Simulation summary

LaAu2Al (space group Pnma) was studied in DFT (r2SCAN), where its width of the hyperbolic frequency range equals 0.00 eV and its absorptive part ε2 of the interband dielectric function averaged from 800 to 2500 nm equals 43. Within r2SCAN+rVV10, K3Ca2SnCl9 (space group P-3m1) is found to have a K 3p electron count per atom (filled states) of 6.0, a VBM-referenced center of mass of the occupied K 3p partial DOS of -13.34 eV, a Sn 5s electron count per atom (filled states) of 2.0, a VBM-referenced center of mass of the occupied Sn 5s partial DOS of -4.06 eV, a Sn 5p electron count per atom (filled states) of 1.3 and a Cl 3p electron count per atom (filled states) of 5.7.